Q: What does r2SCAN give for Al₁₇O₂₁N₃ (P1, No. 1)?
A: The strongest Raman line percent of area is 7.